First-principles data

orthorhombic CaGeSe2 (Pmn21), 300 K
functional: r²SCAN+rVV10
cubic anharmonic force as a percentage of the harmonic force at classical thermal displacements: 22
percentage share of four-phonon interactions in the scattering of heat-conducting phonons: 23
coherence contribution to lattice thermal conductivity in percent: 17

SrCaPb (Pnma), at 600 K
functional: DFT (r2SCAN)
cubic anharmonic force as a percentage of the harmonic force at classical thermal displacements: 27
percentage share of four-phonon interactions in the scattering of heat-conducting phonons: 17
coherence contribution to lattice thermal conductivity in percent: 12

orthorhombic CaInAlS4 (Cmcm), 600 K
functional: DFT (r2SCAN)
cubic anharmonic force as a percentage of the harmonic force at classical thermal displacements: 28
percentage share of four-phonon interactions in the scattering of heat-conducting phonons: 29
coherence contribution to lattice thermal conductivity in percent: 14

ZrRhAs (F-43m), at 600 K
functional: DFT (r2SCAN)
cubic anharmonic force as a percentage of the harmonic force at classical thermal displacements: 18
percentage share of four-phonon interactions in the scattering of heat-conducting phonons: 12
coherence contribution to lattice thermal conductivity in percent: 1

hexagonal W3MoTe2Se6 (P-6m2), 300 K
functional: r²SCAN+rVV10
cubic anharmonic force as a percentage of the harmonic force at classical thermal displacements: 13
percentage share of four-phonon interactions in the scattering of heat-conducting phonons: 2
coherence contribution to lattice thermal conductivity in percent: 0.00

orthorhombic Ag2NiF4 (Pbam), 300 K
functional: r²SCAN+U
cubic anharmonic force as a percentage of the harmonic force at classical thermal displacements: 26
percentage share of four-phonon interactions in the scattering of heat-conducting phonons: 25
coherence contribution to lattice thermal conductivity in percent: 25

hexagonal NaNd3GeS7 (P63), 300 K
functional: DFT (r2SCAN)
cubic anharmonic force as a percentage of the harmonic force at classical thermal displacements: 17
percentage share of four-phonon interactions in the scattering of heat-conducting phonons: 4
coherence contribution to lattice thermal conductivity in percent: 10

orthorhombic Rh2S3 (Pbcn), 300 K
functional: DFT (r2SCAN)
cubic anharmonic force as a percentage of the harmonic force at classical thermal displacements: 11
percentage share of four-phonon interactions in the scattering of heat-conducting phonons: 2
coherence contribution to lattice thermal conductivity in percent: 1

In4SbAs3 (P-43m), at 600 K
functional: r²SCAN+rVV10
cubic anharmonic force as a percentage of the harmonic force at classical thermal displacements: 26
percentage share of four-phonon interactions in the scattering of heat-conducting phonons: 31
coherence contribution to lattice thermal conductivity in percent: 3

m-ZrO2, 300 K
functional: DFT (r2SCAN)
cubic anharmonic force as a percentage of the harmonic force at classical thermal displacements: 12
percentage share of four-phonon interactions in the scattering of heat-conducting phonons: 4
coherence contribution to lattice thermal conductivity in percent: 4

rhombohedral Sr2InRh3O8 (R3m), 600 K
functional: DFT (r2SCAN)
cubic anharmonic force as a percentage of the harmonic force at classical thermal displacements: 21
percentage share of four-phonon interactions in the scattering of heat-conducting phonons: 8
coherence contribution to lattice thermal conductivity in percent: 32

Cu13Ge3WS16 (P-43n), at 300 K
functional: DFT (r2SCAN)
cubic anharmonic force as a percentage of the harmonic force at classical thermal displacements: 21
percentage share of four-phonon interactions in the scattering of heat-conducting phonons: 15
coherence contribution to lattice thermal conductivity in percent: 9

monoclinic TmNbO4 (C2/c), 300 K
functional: DFT (r2SCAN)
cubic anharmonic force as a percentage of the harmonic force at classical thermal displacements: 14
percentage share of four-phonon interactions in the scattering of heat-conducting phonons: 7
coherence contribution to lattice thermal conductivity in percent: 8

cubic CoPt3 (Pm-3m), 300 K
functional: DFT (r2SCAN)
cubic anharmonic force as a percentage of the harmonic force at classical thermal displacements: 16
percentage share of four-phonon interactions in the scattering of heat-conducting phonons: 7
coherence contribution to lattice thermal conductivity in percent: 2

trigonal SrGaGeH (P3m1), 300 K
functional: DFT (r2SCAN)
cubic anharmonic force as a percentage of the harmonic force at classical thermal displacements: 20
percentage share of four-phonon interactions in the scattering of heat-conducting phonons: 9
coherence contribution to lattice thermal conductivity in percent: 1

orthorhombic InPO4 (Pnma), 300 K
functional: DFT (r2SCAN)
cubic anharmonic force as a percentage of the harmonic force at classical thermal displacements: 13
percentage share of four-phonon interactions in the scattering of heat-conducting phonons: 11
coherence contribution to lattice thermal conductivity in percent: 8

tetragonal MgGaAlS4 (I-4), 600 K
functional: DFT (r2SCAN)
cubic anharmonic force as a percentage of the harmonic force at classical thermal displacements: 24
percentage share of four-phonon interactions in the scattering of heat-conducting phonons: 12
coherence contribution to lattice thermal conductivity in percent: 3

triclinic Ba2WN3 (P-1), 300 K
functional: DFT (r2SCAN)
cubic anharmonic force as a percentage of the harmonic force at classical thermal displacements: 16
percentage share of four-phonon interactions in the scattering of heat-conducting phonons: 6
coherence contribution to lattice thermal conductivity in percent: 7

trigonal Mg2Ga2Se3S2 (P-3m1), 300 K
functional: r²SCAN+rVV10
cubic anharmonic force as a percentage of the harmonic force at classical thermal displacements: 20
percentage share of four-phonon interactions in the scattering of heat-conducting phonons: 7
coherence contribution to lattice thermal conductivity in percent: 2

orthorhombic CsLiHgS2 (Cmme), 300 K
functional: r²SCAN+rVV10
cubic anharmonic force as a percentage of the harmonic force at classical thermal displacements: 25
percentage share of four-phonon interactions in the scattering of heat-conducting phonons: 19
coherence contribution to lattice thermal conductivity in percent: 9

trigonal Pt2Se3S (P-3m1), 300 K
functional: r²SCAN+rVV10
cubic anharmonic force as a percentage of the harmonic force at classical thermal displacements: 14
percentage share of four-phonon interactions in the scattering of heat-conducting phonons: 5
coherence contribution to lattice thermal conductivity in percent: 1

monoclinic SrPd(SeO3)2 (C2/c), 600 K
functional: DFT (r2SCAN)
cubic anharmonic force as a percentage of the harmonic force at classical thermal displacements: 24
percentage share of four-phonon interactions in the scattering of heat-conducting phonons: 25
coherence contribution to lattice thermal conductivity in percent: 30

rhombohedral In6IrO12 (R-3), 300 K
functional: DFT (r2SCAN)
cubic anharmonic force as a percentage of the harmonic force at classical thermal displacements: 15
percentage share of four-phonon interactions in the scattering of heat-conducting phonons: 26
coherence contribution to lattice thermal conductivity in percent: 15

monoclinic InP3O9 (Cc), 300 K
functional: DFT (r2SCAN)
cubic anharmonic force as a percentage of the harmonic force at classical thermal displacements: 13
percentage share of four-phonon interactions in the scattering of heat-conducting phonons: 37
coherence contribution to lattice thermal conductivity in percent: 26